Formula & Space group & Functional & V/N [A^3/atom] \\
\hline
As$_2$CuSc & I4/mmm, tetragonal & r²SCAN & 16.9 \\